Computed values

Calculations on TiNbVTaO8 in Pm with DFT-r2SCAN (remark: doubtful: the cell and its end members may not have kept one structure) yield an energy of mixing from TiNb2TaO8 and TiV2TaO8 in the Pm structure of -46.39 meV/atom.